First-principles data

* Ge, N_Ge–In_Ge complex, at the measured lattice, charge -1, spin 1/2, about C3v symmetry, nucleus: Ge with 4 Ge at 2.45 to 2.47 Å, 6.36 Å from the atom with the most spin, mean of 6 alike: r2SCAN on HSE06 geometries (remark: the cell is far too small for this state; sensitive to the k-mesh; the isotropic part lacks core polarization) ⁷³Ge Fermi contact hyperfine interaction -17.7 MHz, b(⁷³Ge) (hyperfine tensor with A∥ = a + 2b) -0.45 MHz